Computed values

SiH₂Cl₂ on an initially clean (110) surface of GaP, undissociated, 0.80 molecules/nm² by r2SCAN+rVV10 (remark: this method missed its lab check; at best metastable, as a reacted form is lower in r2SCAN+rVV10) => adsorption energy (negative if bound) -0.56 eV
ordered Mg₀.₇₅Cd₀.₂₅Te (P4̄3m, #215), Si replacing Mg (Si_{Mg}), alloy with an ordered atomic arrangement by r2SCAN+rVV10 with HSE06 band edges (remark: spin-orbit coupling matters here, and is left out; a charge may not be stable; the host's gap may be too narrow) => transition level above valence band (0/-1) 2.72 eV, transition level below conduction band (0/-1) 0.03 eV
missing O atom with S added, near the boundary of amorphous Al₂O₃ on amorphous SiO₂, d_int = 0.6 Å (in a-Al₂O₃, from interface #1) by r²SCAN (remark: one site in one model; shallow levels aren't counted; includes a wider rearrangement of the stack; its depth differs with its charge) => stable charge with the Fermi level at the VBM of amorphous Al2O3 2 e, stable charge with the Fermi level at the CBM of amorphous Al2O3 0.00 e
fourth transition state in the aqueous cleavage of the B-O bond of B(OH)2-OSi(OH)3 (a cluster model of borosilicate glass) by HF, 1 further explicit water, etchant at 1 mol/L, associative path; at this point: B-O breaks by ωB97M-V/SMD//B3LYP-D4 => B-O Wiberg bond order (bond to the leaving group) 0.30, intrinsic atomic orbital charge on the central B 1.00 e, intrinsic atomic orbital charge on the leaving O -0.83 e
rutile SnO2 (P42/mnm), Sc on Sn's site, charge +1, spin 1, about C2v symmetry, nucleus: Sn with 6 O at 2.06 to 2.08 Å, 3.61 Å from the atom with the most spin, mean of 4 alike by HSE => net spin on the atom (in its Voronoi cell) -0.001 electrons, net s spin on the atom (in its PAW sphere) -0.001 electrons
amorphous oxide of Ga and Zn in the atomic ratio 2:1, O atom (of a hydroxyl; neighbours Ga at 1.90 Å (which has 4 O), Ga at 1.93 Å (4 O); H at 1.000 Å; 1.0 Å from the defect) at interstitial H (charge +1; as a hydroxyl; nearest metals Ga at 2.4 Å, Zn at 2.5 Å, Ga at 2.5 Å, Ga at 2.6 Å and Zn at 3.3 Å), convolved with a 1 eV broadening function, energies calibrated on the observed peak of ZnO by r2SCAN with a full core hole (remark: such values missed their lab check; a learned potential made the glass) => onset of the O K-edge absorption (where the cross-section reaches 0.25 Mb) 534.21 eV, centroid of the O K-edge absorption (over 528 to 548 eV) 539.77 eV, peak energy of the O K-edge absorption (1st of 2 peaks) 535.8 eV, peak energy of the O K-edge absorption (2nd of 2 peaks) 539.0 eV
Nb₄N₃ (I4/mmm, #139), Hf replacing Nb (Hf_{Nb}), most stable of the symmetry-inequivalent sites, chemical-potential limits from the pure elements or the onset of spontaneous vacancies, other compounds neglected by PBEsol on r2SCAN geometries (remark: not checked against measurements) => solution energy (Nb-rich, Hf from bulk Hf) -1.04 eV, solution energy (N-rich, Hf from bulk Hf) -3.07 eV
amorphous oxide of Ga and Zn in the atomic ratio 5:1, O atom (bonded to 3 Ga at 1.84 to 1.93 Å) (the lower in coupling of 2 such), melt-quench model no. 3, without defects by HSE06 on r2SCAN geometries (remark: such values missed their lab check; a learned potential made the glass) => quadrupole coupling C_Q of ¹⁷O 6.11 MHz
c-BAs, Ir replacing B (Ir_{B}) by HSE (remark: a charge may not be stable) => highest stable charge 2 e
a-SiO₂ slab with a surface OH concentration of 4.1 per nm², reaction O-H* + Ta(NMe2)5 → O-Ta(NMe2)4* + HNMe2 (first ligand exchange), slab area 1.45 nm² per cell by r2SCAN+rVV10 (remark: one patch of a glass that a learned potential made; charges from the smooth valence density) => Bader charge of the reacting O atom at the transition state -1.52 e, Bader charge of the reacting H atom at the transition state 0.61 e, Bader charge of the reacting Ta atom at the transition state 2.57 e, Bader charge of the reacting N atom at the transition state -1.27 e
gas-phase protolysis MoH2(EtCp)2 + N2H4 → MoH(NH2NH)(EtCp)2 + H2 by ωB97M-V//ωB97X-D3(BJ) (remark: this method missed its lab check on activation energies) => activation enthalpy at 298 K (from separated reactants, singlet path) 243.8 kJ/mol
amorphous In-Ga-Zn-O (In:Ga:Zn = 1:3:2), O atom (bonded to 2 In and 1 Ga; 3.05 Å from the defect) at an O vacancy (charge 0; the missing O was bonded to 2 In, 1 Ga and 1 Zn; nearest metals In at 1.8 Å, Zn at 1.9 Å, In at 2.3 Å, Zn at 3.2 Å and Ga at 3.2 Å) by r²SCAN (remark: not checked against measurements; a learned potential made the glass; includes a lasting rearrangement of the glass; with the core hole its sign may differ) => initial-state O 1s binding-energy shift (relative to its element's mean in the defect-free film) 0.08 eV, initial-state O 1s binding-energy shift (relative to the same atom without the defect) 0.06 eV
Mo diffusion in bulk Rh by RPBE (remark: the same calculation in r2SCAN missed its lab check) => energy of the substitutional Mo above the most stable state of Mo there 0.00 eV, energy of the pair of substitutional Mo and a vacancy on Rh sites above the most stable state of Mo there 1.63 eV
ZrO₂ on SiO₂/Si(001), Si dangling bond (backed by two Si and one O) (charge +1; 1.0 Å into the Si from the Si/SiO2 interface at the channel's lower face; nearest its centre are Si at 0.0 Å, O at 1.6 Å and Si at 2.3 Å) in a stack by PBEsol on HSE06 geometries (remark: atoms' shifts narrowly missed their lab check; one small model of the interface) => initial-state Si 2p binding-energy shift caused by the defect (one atom 4.2 Å from the defect's centre, the lower in value of 2 sorts there) 0.25 eV, initial-state Si 2p binding-energy shift caused by the defect (one atom 4.2 Å from the defect's centre, the higher in value of 2 sorts there) 0.34 eV, initial-state O 1s binding-energy shift caused by the defect (one atom 4.5 Å from the defect's centre) 0.24 eV
vacancy-compensated Gd-doped Pca2₁ HfO₂, Gd on 6.25% of cation sites and vacancies on 1.56% of O sites, (001) film, 0% biaxial strain, Hf₃₀Gd₂O₆₃ SQS cell, homogeneous polarization switching with polar and spacer layers interchanged by GGA-PBEsol (remark: not checked against measurements) => switching barrier 47.9 meV per formula unit, energy of the reversed state relative to the start, with the dopants left in place 18.8 meV per formula unit, spontaneous polarization (half the charge switched along c) 49.0 μC/cm²
near-interface Si2O≡Si• center with added Cl in HfSiO₄/Si(001), 0.7 Å beneath the top (001) surface of Si in contact with HfSiO₄, interface 1 by r²SCAN (remark: one site in one model; the site was built around H, so may be tight; a lower structure may be missing; not checked against measurements) => binding energy (positive if bound) relative to a free Cl atom (charge 0 before and after) 4.01 eV, binding energy (positive if bound) relative to a free Cl atom (Fermi level at the VBM of Si) 3.96 eV, binding energy (positive if bound) relative to a free Cl atom (Fermi level at mid-gap of Si) 4.01 eV, binding energy (positive if bound) relative to a free Cl atom (Fermi level at the CBM of Si) 4.01 eV